DFT results

When YGaN2 (P2/m) is calculated with r2SCAN0, the calculated VBM–CBM gap is 3.1 eV.
When trigonal ZrAl2PbO6 (P-3m1, #164) is calculated with B1WC, the calculated VBM–CBM gap is 1.9 eV.